Within harmonic transition-state theory on optB88-vdW//rev-vdW-DF2, the dissociation step *SiH3SiH2SiH2 → *SiH3SiH2 + *SiH2 on the (111) facet of NiSi terminated by both Ni and Si (remark: the same calculation in rev-vdW-DF2 missed its lab check on barriers; the surface itself rearranges) is found to have a log10 of the forward rate constant in s⁻¹ at 200 °C of 6.1, a log10 of the forward rate constant in s⁻¹ at 300 °C of 7.1, a log10 of the forward rate constant in s⁻¹ at 400 °C of 7.8 and a log₁₀(k_−1/s⁻¹), reverse step, per site with θ = 1 for each reacting adsorbate, T = 300 °C of 0.9.

Within r2SCAN, a Zn atom (bonded to 4 O at 1.91 to 2.05 Å) in InGaZnO4 (amorphous, low density, 4.75 g/cm³) (quenched sample no. 2, free of defects) (remark: such values missed their lab check; a learned potential made the glass) is found to have a ⁶⁷Zn quadrupolar coupling constant C_Q of -18.4 MHz and an electric field gradient asymmetry parameter of 0.15.

A vacancy of Ti in anatase TiO2 (space group I41/amd) (charge -4) was studied in r2SCAN (remark: such values missed their lab check), where its O 1s binding-energy shift from the defect-free crystal in the initial-state approximation (average of 4 atoms 2.0 Å from the defect center) equals -0.61 eV, its O 1s binding-energy shift from the defect-free crystal in the initial-state approximation (average of 2 atoms 2.3 Å from the defect center) equals -0.82 eV and its O 1s binding-energy shift from the defect-free crystal in the initial-state approximation (average of 2 atoms 3.9 Å from the defect center) equals -0.30 eV.

Within rev-vdW-DF2, an ordered monolayer of the phosphonic acid C12H27O3P (R-PO(OH)2 → RPO3* + H2, R = dodecyl) on clean Mo(110) (Γ = 4.09 molecules nm⁻², 2/cell) (remark: not checked against measurements) is found to have an average reaction energy per adsorbate (uncoated surface and gas as reference, negative = favourable) of -4.14 eV, a reaction energy per unit area relative to the uncoated surface and gas-phase molecules (negative = favorable) of -16.9 eV/nm² and a substrate work function before coating of 4.84 eV.